Calculated properties

Mg2Ni7 (C2/m); DFT (r2SCAN); net moment 0.35 μB/atom
rhombohedral CaMn$_{2}$SnO$_{6}$ (R3); r2SCAN+U (remark: the magnetic order is undecided); net moment 0.00 μB/atom
orthorhombic Y$_{2}$GaGe$_{2}$ (Immm); DFT (r2SCAN); net moment 0.00 μB/atom
hexagonal diuranium trinitride; DFT (r2SCAN); net moment 0.60 μB/atom